Calculations on potassium nickel trifluoride in P4/mmm (1.5 GPa) with GGA-PBEsol yield a volume of 12.5 Å³ per atom.